Computed values

## hexagonal tantalum mononitride in P6̄2m, phosphorus in an interstitial position (Pᵢ), competing low-energy geometry, P_N plus the kicked-out N in an off-lattice position, P coordination: 5 Ta + 3 N, d(P–nearest ideal N site) = 0.19 Å
r²SCAN results
P LVM energy (lowest of 3 modes, fixed host): 54 meV
intermediate ħω of the three localized P modes in a rigid host lattice: 62 meV
highest P vibrational frequency ħω in the rigid-lattice approximation: 67 meV